Calculated properties

- methylated amorphous SiO2 (a model of SiOCH), with 2.8 Si-CH3 and 1.4 OH per nm², (2,4-dimethylpentadienyl)(ethylcyclopentadienyl)ruthenium adsorbed on a full inhibitor layer of bis(dimethylamino)dimethylsilane (bound by SiMe2(NMe2)2 + H* → SiC4H12N* + C2H7N; 0.7 per nm²), 1.45 nm² cell, gas at 10 Pa: transition-state theory on HSE06-D3(BJ)//r²SCAN+rVV10 (remark: not checked against measurements; one patch of a glass that a learned potential made; the slab may have a lower form; with estimated vibrations) lg θ_eq for molecular adsorption at 250 °C, with no reactions considered -7.9